DFT results

When a neutral vacancy on the Al sublattice (site 2 of 7) in Al7AsSb6 (R3m, No. 160) (42-atom cell) is calculated with DFT-LDA, the maximum atom-resolved spin moment is 0.363 μ_B. We ran DFT (PBEsol) on a neutral Ti-on-Ca antisite defect in ordered Sr0.5Ca0.5TiO3 (I-42m, No. 121) (40-atom cell, from the pure elements) and found that its ΔE_f is 2.98 eV.